crystal & case & theory & remark & stable charge across the gap of bixbyite In2O3 [e] \\
\hline
H_i near the a-Al$_{2}$O$_{3}$/bixbyite In$_{2}$O$_{3}$(001) interface & 7.3 Å into the bixbyite In2O3 from interface 1, bonded to 1 O at charge +1, bonded to 2 In at charge -1 & HSE & one site in one model; shallow levels aren't counted; its depth differs with its charge & 1 \\